Simulation summary

* F on O's site in amorphous In2O3: r2SCAN (remark: a learned potential made the glass; not checked against measurements; the sites that gave a value needn't be typical; some of the neutral vacancies are shallow in r2SCAN, and may ionise in a larger cell) standard deviation over sites of the Fermi level, counted upwards from the conduction band minimum, at which the ion takes two electrons and parts into a neutral O vacancy and a distant ion (charge +1) 0.21 eV
* a-InGaZnO (In:Ga:Zn = 2:1:2) with one O atom replaced by F: HISS (remark: a learned potential made the glass; not checked against measurements; some of the neutral vacancies are shallow in r2SCAN, and may ionise in a larger cell) standard deviation over sites of the Fermi level, counted upwards from the conduction band minimum, at which the ion takes two electrons and parts into a neutral O vacancy and a distant ion (charge +1) 0.27 eV
* a-InGaZnO (In:Ga:Zn = 2:1:3) with one O atom replaced by F: HSE06 (relaxed in HSE06) (remark: a learned potential made the glass; not checked against measurements; some of the neutral vacancies are shallow in r2SCAN, and may ionise in a larger cell) standard deviation over sites of the Fermi level, counted upwards from the conduction band minimum, at which the ion takes two electrons and parts into a neutral O vacancy and a distant ion (charge +1) 0.31 eV
* amorphous gallium zinc oxide (1:1 Ga:Zn) with one O replaced by F: HSE06 (remark: a learned potential made the glass; not checked against measurements) standard deviation over sites of the Fermi level, counted upwards from the conduction band minimum, at which the ion takes two electrons and parts into a neutral O vacancy and a distant ion (charge +1) 0.27 eV